First-principles data

Crystal  Space group  System  Method  Remark  Result
single F adatom on bare Ti-terminated TiN(111)  -  -  rev-vdW-DF2  the program warned about an electronic state  distance to the closest Ti atom at the transition state for the easiest surface hop 2.04 Å; transition-state height above the clean surface's topmost atom, for the lowest-barrier hop 1.42 Å; QTAIM (Bader) charge at the saddle point of the lowest-barrier hop -0.79 e; magnitude of the adatom's Hirshfeld spin moment at the transition state of the lowest-barrier hop 0.00 Bohr magnetons
Si  P6_3/mmc  Te_Si at the (0001) I3 (T2) stacking fault, charge 0  HSE06 on r2SCAN geometries (VASP)  not checked against measurements  E_seg at the site nearest the fault plane, negative for binding 0.090 eV; E_seg at the most stable site near the fault, negative for binding -0.022 eV
C_O close to the interface of the a-SiO2/a-InGaZnO4 heterostructure, model no. 2  -  4.0 Å into the amorphous InGaZnO4 from interface 1  r²SCAN  one site in one model; a metastable level in HSE06; the glass itself may hold the carrier; includes a wider rearrangement of the stack; the same calculation in HSE06 missed its lab check  (+2/+1) charge transition level above the VBM of amorphous InGaZnO4 1.28 eV; (0/-1) charge transition level above the VBM of amorphous InGaZnO4 1.48 eV
clean Mo(110)  -  surface Mo atom (bonded to 10 Mo, and to O and N of the adsorbate; level with the adsorbate-free surface's top heavy atom) beside intact adsorbed NO, coverage 0.89 per nm²  r2SCAN+rVV10  -  min. Mo-Mo bond distance 2.66 Å; upper end of the Mo–Mo bond-length range 3.29 Å; Mo(surface)-O(adsorbate) bond distance 2.05 Å; Mo(surface)-N(adsorbate) bond distance 2.21 Å
(La, Ga) co-substituted perovskite CaTiO3 (2 La on Ca sites and 2 Ga on Ti sites per 8 formula units)  -  one quasi-random cell, stress-free, space group Pm, pseudocubic axes a ≤ b ≤ c, single domain at 0 K and fixed strain  r2SCAN+rVV10 with PBEsol's Born charges and ε∞  this method missed its lab check; the perovskite cell's tilts and polarity may come from its cation order; functionals disagree over twofold along one direction; the cell is polar, so this may be a frozen ferroelectric's response; r2SCAN+rVV10 overestimates undoped CaTiO3's permittivity  lowest principal static dielectric constant 76.3; intermediate principal component of the diagonalized static dielectric tensor 254; largest principal static dielectric constant 272
amorphous In-Ga-Zn-O (In:Ga:Zn = 1:2:1)  -  H atom (neighbours Zn at 1.70 Å (which has 3 O), Zn at 1.71 Å (3 O); nearest O at 2.87 and 2.87 Å) at an O vacancy holding one H (charge +1; as H on metal; the missing O was bonded to 1 Ga and 3 Zn; nearest metals Zn at 1.7 Å, Zn at 1.9 Å, Zn at 2.1 Å, Ga at 2.7 Å and In at 3.5 Å)  LAK on r2SCAN geometries  such values missed their lab check, which had only other elements; a learned potential made the glass  NQCC C_Q for ²H 0.050 MHz; ηQ 0.71
Zn substituting for one Si atom in the outermost atomic layer of Si-terminated NiSi2(111)  -  -  r2SCAN+rVV10 on rescaled rev-vdW-DF2 geometries  the same calculation in rev-vdW-DF2 missed its lab check on pure metals  E_f(Zn_Si) with respect to solid Zn and Si 0.01 eV; impurity segregation energy, E(this site) − E(same site type 4.6 Å deep) 0.42 eV
near-interfacial V_O in an amorphous Al2O3/InGaZn4O7 bilayer, both layers amorphous  -  2.1 Å into the amorphous Al2O3 from interface 2, at a site bonded to 3 Al  HSE06  one site in one model  total spin magnetic moment (q = +2) 0.00 Bohr magnetons; shortest Al-Al distance across the vacancy in charge state +2 3.28 Å
pre-abstraction complex for CoCl2 + H → CoCl + HCl (gas phase)  -  triplet  ωB97X-D3(BJ)  -  entropy change from the isolated reactants at 298 K and 1 bar -93.3 J/(mol K); r(Co–H) for the extra bond linking the two reactants 1.45 Å; bond order (Mayer) of the additional Co···H bonding interaction between the reactants 0.84; Hirshfeld charge of the first reactant fragment -0.05 e; net unpaired spin population on the atoms from the first reactant 2.14
a-SiO2 with a surface OH coverage of 4.1 per nm²  -  reaction O-H* + HfCp2Cl2 → O-Hf(C5H5)Cl2* + CpH (HfCp2Cl2 = dichlorobis(cyclopentadienyl)hafnium) at a full inhibitor layer of bis(dimethylamino)dimethylsilane (bound by SiMe2(NMe2)2 + H* → SiC4H12N* + C2H7N; 2.1 per nm²), 1.45 nm² cell  ωB97M-V//r2SCAN+rVV10  not checked against measurements; one patch of a glass that a learned potential made; the slab has a lower form  TS energy relative to separated reactants 1.40 eV; activation barrier from the adsorbed state 2.39 eV; ΔE‡ shift of the TS level by the inhibitor (inhibited − uninhibited, best site on each) 1.21 eV; reaction energy from the separated reactants to the adsorbed products 0.65 eV; ΔEr for non-interacting reactants going to non-interacting products 0.31 eV
the gas-phase protolysis Rh(acac)3 + CH3OH → Rh(CH3O)(acac)2 + Hacac  -  Hacac: acetylacetone (enol), acac: acetylacetonate  ωB97X-D3(BJ)  -  length of the new rhodium–oxygen bond in the first reaction product 1.91 Å; Mayer bond order of the new Rh-O bond in the first product 0.95; Hirshfeld charge q(Rh) in the first product 0.59 e; d(H–O) of the new bond in the second product 1.01 Å; Mayer bond order of the new H-O bond in the second product 0.86
InN  P6_3mc  (0001) intrinsic stacking fault with ...ABABCBCB... stacking, under 3% tensile strain along the plane's normal, counting the work against that constant stress, repeated every 50 Å  HSE06 on r2SCAN geometries  not checked against measurements  computed bandgap narrowing 0.021 eV; valence band maximum relative to that of the perfect crystal 0.010 eV; conduction band minimum relative to that of the pristine bulk -0.011 eV; computed band gap of the unfaulted crystal 0.480 eV
isolated Al adatom on cubic L1_2 Al3Li(110) with mixed Al/Li termination  -  top atoms shifted to the lowest form found in the cut's own cell  PBEsol  the same calculation in r2SCAN missed its lab check on pure metals' adatoms; its lowest form is Al on Li's site plus Li adatom; this form of the face wouldn't be stable in equilibrium  hopping barrier along [001] 0.24 eV; Ea of diffusion ∥ [001], formation energy included, stoichiometric crystal at 300 °C 0.63 eV; hopping barrier along [001] measured from the deepest metastable state on the hop path 0.07 eV; transition state energy ETS along [001] with the unreconstructed defect as the energy zero 0.04 eV; barrier height for migration crosswise to [001] 0.50 eV; total activation energy of diffusion (E_form + E_mig), direction perpendicular to [001], stoichiometric crystal at 300 °C 0.89 eV
single Ir adatom on a bilayer of Pt adopting the in-plane lattice of Ir(111)  -  -  transition-state theory on PBEsol with r2SCAN+rVV10's prefactor  not checked against measurements; functionals disagree on its spin; the added element's arrangement is assumed  k_hop per path along the easiest direction (T = 25 °C) 1.1e+08 s⁻¹; k_hop per path along the easiest direction (T = 100 °C) 7.4e+08 s⁻¹; k_hop per path along the easiest direction (T = 250 °C) 6.5e+09 s⁻¹; k_hop per path along the easiest direction (T = 400 °C) 2.1e+10 s⁻¹
4H-SiC  P6_3mc  Cu_{i} migration, path: the lowest for long-range travel, charge +1  r²SCAN  a rival form or path lies close; not checked against measurements  lowest principal value of the migration dipole tensor, P_saddle − ⟨P_ground⟩ with the ground state averaged over its orientations (positive when it dilates the lattice) -2.9 eV; middle eigenvalue of ΔP = P_saddle − ⟨P_ground state⟩, with ⟨ ⟩ the average over orientations (positive for lattice expansion) 4.9 eV; max. principal value of the migration dipole tensor, transition state minus orientational average of the ground state (> 0 for expansion) 6.2 eV
a 5-atom Bi cluster on W(110)  -  lowest form found, unreacted with the surface  PBEsol  the same calculation in r2SCAN+rVV10 missed its lab check; a larger cell may hold a lower, longer shape  single-atom removal energy, referenced to an isolated adatom on the surface 0.09 eV
Ru(0001)-p(2×2)-O (θ = 1/4, hcp sites)  -  C atom (bonded to H and 2 N; C-N 1.34 Å) of intact adsorbed 1,2,4-triazole, coverage 0.99 per nm²  RPBE ΔSCF on r2SCAN+rVV10 geometries  its lab check passed, but had no case like this  C 1s XPS peak position on a Fermi-referenced binding-energy scale calibrated with one measured line 285.47 eV
zinc blende AlN with Cr on 4.17% of the cation sites  -  stress-free, one quasi-random Al46Cr2N48 cell  r2SCAN+rVV10  not checked against measurements  a-axis lattice parameter 4.373 Å
Si-terminated hexagonal MoSi2(10-11) surface with a layer of adsorbed Br atoms  -  1.07 nm² cell  RPBE//rev-vdW-DF2  not checked against measurements; the surface itself rearranges  adsorbate formation energy averaged over the layer, 1.9 nm⁻², with the chemical potential set by Br2(g) -1.33 eV; adsorbate formation energy averaged over the layer, 5.6 nm⁻², with the chemical potential set by Br2(g) -1.20 eV; adsorbate formation energy averaged over the layer, 6.6 nm⁻², with the chemical potential set by Br2(g) -1.17 eV; adsorbate formation energy averaged over the layer, 7.5 nm⁻², with the chemical potential set by Br2(g) -1.10 eV; adsorbate formation energy averaged over the layer, 8.4 nm⁻², with the chemical potential set by Br2(g) -1.04 eV
amorphous In-Zn oxide (In:Zn = 1:3)  -  O atom (bonded to 2 In and 2 Zn; 2.80 Å from the defect) at interstitial H (charge -1; as H on metal; nearest metals Zn at 1.7 Å, Zn at 1.7 Å, In at 2.6 Å, Zn at 2.8 Å and Zn at 3.0 Å)  LAK on r2SCAN geometries  such values missed their lab check; a learned potential made the glass; usually not the lowest form at this charge; includes a lasting rearrangement of the glass; the sign means little, as η is near 1  C_Q(¹⁷O) -1.64 MHz
aqueous [InCl(H2O)5]²⁺  -  octahedral, singlet  B3LYP-D4/C-PCM with no outer waters  -  highest ν_harm 3798 cm^-1
interstitial Nb in amorphous Ti42C17N41  -  relaxed from the largest voids, mean over sites  PBEsol on r2SCAN geometries  not checked against measurements; a learned potential made the glass  formation energy in the Nb-rich limit (bulk Nb reference) -1.55 eV
Ir(111) substrate with a pseudomorphic V coating  -  3 monolayers  r2SCAN+rVV10  -  E_vac − EF 4.45 eV; minimum first-layer–substrate Ir distance 2.60 Å; Bader charge per atom in the first layer 0.48 e; unsigned Hirshfeld spin moment per atom in the outermost layer 1.29 Bohr magnetons; d-band center of the top layer relative to the Fermi level 0.71 eV
[In(C3H7NO2)(OH)(H2O)4]2+ in water  -  octahedral, singlet, ligand bound by 1 carboxyl O, protonated at amine N; ligand, in any protonation state: β-alaninate  ωB97M-V/SMD//B3LYP-D4 with no outer waters  -  Wiberg bond order of the In–O(carboxyl) bond 0.37; WBI(In–OH) 0.54; smallest Wiberg bond order among the In–OH2 bonds 0.28; max. WBI(In–OH2) 0.30